[GGA-PBEsol] Ni at the Σ11 (113)[1-10] symmetric tilt grain boundary in fcc Rh, substituting for Rh, 2.78 solute atoms per nm² (remark: the functionals differ on the solute's moment): μ(Ni solute) = 0.00 Bohr magnetons